DFT results

Crystal  System  Functional  Remark  Activation energy E_a (reference: reactants adsorbed separately) [eV]
the reaction RuCp2* + O* → Ru(cyclo[CCHCHCHCH])(Cp)* + OH* on Ru(10-15) precovered with 8.9 O per nm²  1.69 nm² cell  optB88-vdW//rev-vdW-DF2  the same calculation in rev-vdW-DF2 missed its lab check on clean surfaces' barriers; the layer rearranges into a higher form than its reference, and a lower one may exist; an adsorbate's ring lies on the surface, and has nearly left its metal; the layer rearranges into a lower form than its reference; the layer has a lower arrangement that the search missed; the barrier may be far too high, as the path may not begin at the reactant's lowest pose; the search may have missed a lower arrangement of the layer  1.52